- BaMo2O4 in I4_1/amd, #141: BLYP largest local magnetic moment (spin contribution) 1.981 μB
- Ir3Co in I4/mmm, #139, +1% uniaxial strain along [001]: MACE-MPA-0 (machine-learned potential) E(ε) − E(0) 1.750 meV per atom, uniaxial stress σ (positive in tension) 4.111 GPa
- Zr7W6O30 in P3, #143: BLYP V/N 14.7 Å^3/atom
- Rb2Sc2Bi2Te in I4/mmm, on the lattice of Rb2Sc2Bi2Se: HSE06 DOS near E_F (about ±0.2 eV) 0.108 states/eV per atom
- CuC2N3 in Cmcm: r2SCAN+D3(BJ) V/N 12.8 Å^3/atom
- Zr4MnCu in P4/mmm: SCAN+rVV10 DOS near E_F (about ±0.2 eV) 0.805 states/eV per atom
- ordered Hg0.6Zn0.4Se0.2Te0.1S0.7 in Pm, #6, on the lattice of Cd6Zn4Se2TeS7: B3LYP (remark: doubtful) calculated electronic band gap 0.49 eV
- MgTiZn in P4/nmm, #129, on the lattice of MgHfZn: HSE06 DOS near E_F (about ±0.2 eV) 0.525 states/eV per atom
- Mn4Co8SnPb3 in Pm-3m, #221, -1.6% uniaxial strain along [001]: r2SCAN DOS near E_F (about ±0.4 eV) 0.587 states/eV per atom, DOS spin polarization near E_F -8.93 %, largest local magnetic moment (spin contribution) 3.577 μB
- Ta2MnPd9 in I4/mmm, #139, -2.4% uniaxial strain along [100]: HSE06 (remark: not the ground state) DOS near E_F (about ±0.4 eV) 0.344 states/eV per atom, DOS spin polarization near E_F 13.21 %, largest local magnetic moment (spin contribution) 4.542 μB, uniaxial stress σ (positive in tension) -7.175 GPa
- ordered Mg0.5Zn0.5ZrPt2 in R-3m, #166: PBEsol formation energy from the elements -0.88 eV atom⁻¹
- Ag3AsS4 in Pmn2_1, #31: M06-2X calculated direct band gap 4.425 eV
- Cd5Sn3 in P4/mmm, #123: HSE06 (remark: doubtful: it relaxed to a cell whose proportions differ from the given one's by over 8%) wavenumber of the lowest-lying optical phonon at the Brillouin zone centre (negative if imaginary) -26.37 cm^-1
- Sr2MgTe3 in P-3m1, #164: HSE06 V/N 33.4 Å^3/atom
- Ni2SbAsO8 in Imm2: r2SCAN+rVV10 (remark: doubtful: it includes the strain energy of another functional's geometry) formation energy from the elements -1.32 eV atom⁻¹
- Ba4IrS6 in R-3c, #167: HSE06 calculated electronic band gap 0.00 eV
- CaPdPtGe2 in I-4m2, #119: PBEsol bulk modulus K 101 GPa
- Mo2Ru in P-3m1, #164: r2SCAN C33 438.0 GPa, C44 80.68 GPa, ν (Hill average) 0.373, polycrystalline longitudinal elastic wave velocity v_l 5.960 km s⁻¹, transverse elastic wave velocity in the polycrystal 2.679 km s⁻¹, Debye temperature from elastic wave velocities 364.4 K
- BaMoSbO6 in P312, #149: PBEsol V/N 15.6 Å^3/atom
- C13H9BrN2O2Te in P2_1/c, #14: HISS+SOC calculated direct band gap 2.328 eV
- NbSn2Se6 in C2/m, #12, at 1 GPa: HSE06+D3(BJ) calculated electronic band gap 0.00 eV
- W2MoCo3 in Pmm2, at 1.5 GPa: PBEsol+DMFT calculated electronic band gap 0.00 eV
- IrCuC4 in Cmmm, #65: r2SCAN formation energy from the elements 2.09 eV atom⁻¹
- SrPbGe2O6 in Fm-3m, #225, +0.75% uniaxial strain along [111]: PBEsol V/N 11.3 Å^3/atom